Simulation summary

Crystal  Symmetry  Theory  Result
AlFe8Ta2Ti  P3m1  r²SCAN  average Ti Bader charge 1.36 e; average Ta Bader charge 0.81 e; average Fe Bader charge -0.50 e; average Al Bader charge 1.06 e
La2PdSn  Amm2  r²SCAN  average La Bader charge 1.39 e; average Pd Bader charge -1.42 e; average Sn Bader charge -1.36 e
Hf2ScZr4  R-3m  r²SCAN  average Sc Bader charge 0.96 e; average Hf Bader charge -0.15 e; average Zr Bader charge -0.10 e
Mg3Ag2Zn4  C2/m  r²SCAN  average Mg Bader charge 1.52 e; average Ag Bader charge -1.18 e; average Zn Bader charge -0.55 e
CuZnSe2  R3m  r²SCAN  average Cu Bader charge 0.51 e; average Zn Bader charge 0.80 e; average Se Bader charge -0.66 e
Na3Tl3NiBr8  R-3m  r2SCAN+U+rVV10  average Na Bader charge 0.87 e; average Tl Bader charge 0.67 e; average Ni Bader charge 1.06 e; average Br Bader charge -0.71 e
AlPtRhTi  I-4m2  r²SCAN  average Ti Bader charge 1.53 e; average Rh Bader charge -1.32 e; average Pt Bader charge -2.03 e; average Al Bader charge 1.81 e
CsS4SiTb  P212121  r2SCAN+rVV10  average Cs Bader charge 0.84 e; average Tb Bader charge 1.99 e; average Si Bader charge 2.71 e; average S Bader charge -1.38 e
Cs2Cu3F12La  R-3m  r²SCAN  average Cs Bader charge 0.94 e; average La Bader charge 2.41 e; average Cu Bader charge 1.56 e; average F Bader charge -0.75 e
AlMg  I41/a  r²SCAN  average Mg Bader charge 1.47 e; average Al Bader charge -1.47 e
C3Ge3Sc2W4  C2/c  r²SCAN  average Sc Bader charge 1.58 e; average W Bader charge 1.05 e; average Ge Bader charge -0.74 e; average C Bader charge -1.73 e
Ag2CdCl6  P21/c  r2SCAN+rVV10  average Ag Bader charge 0.85 e; average Cd Bader charge 1.21 e; average Cl Bader charge -0.49 e
AsBaBiPd2  P21/m  r²SCAN  average Ba Bader charge 1.31 e; average Pd Bader charge -0.45 e; average Bi Bader charge -0.04 e; average As Bader charge -0.36 e
RbYMgTe3  P21/m  r2SCAN+rVV10  average Rb Bader charge 0.81 e; average Y Bader charge 1.87 e; average Mg Bader charge 1.60 e; average Te Bader charge -1.43 e
TaNb6Mo3  P21/m  r²SCAN  average Ta Bader charge -0.10 e; average Nb Bader charge 0.33 e; average Mo Bader charge -0.62 e
AlInMgY  Pmmm  r²SCAN  average Y Bader charge 1.33 e; average Mg Bader charge 1.36 e; average In Bader charge -1.51 e; average Al Bader charge -1.18 e
Al2Mg5Sb6  Pbam  r2SCAN+rVV10  average Mg Bader charge 1.59 e; average Al Bader charge 1.73 e; average Sb Bader charge -1.90 e
CoSeTe  P3m1  r2SCAN+rVV10  average Co Bader charge 0.31 e; average Te Bader charge 0.06 e; average Se Bader charge -0.37 e
Cl2O3Si2  R-3  r2SCAN+rVV10  average Si Bader charge 3.30 e; average O Bader charge -1.69 e; average Cl Bader charge -0.77 e
Li4O6RhSi  C2  r²SCAN  average Li Bader charge 0.90 e; average Rh Bader charge 1.54 e; average Si Bader charge 3.30 e; average O Bader charge -1.41 e
Ba2SiSe2S2  P21/m  r2SCAN+rVV10  average Ba Bader charge 1.50 e; average Si Bader charge 2.48 e; average Se Bader charge -1.32 e; average S Bader charge -1.42 e
F8Rb3Tl3Zn  R-3m  r²SCAN  average Rb Bader charge 0.89 e; average Tl Bader charge 0.83 e; average Zn Bader charge 1.49 e; average F Bader charge -0.83 e
AgAlAs2Cs2  Ibam  r2SCAN+rVV10  average Cs Bader charge 0.68 e; average Ag Bader charge 0.06 e; average Al Bader charge 1.98 e; average As Bader charge -1.70 e
NaNdSe2  R-3m  r2SCAN+rVV10  average Na Bader charge 0.86 e; average Nd Bader charge 1.88 e; average Se Bader charge -1.37 e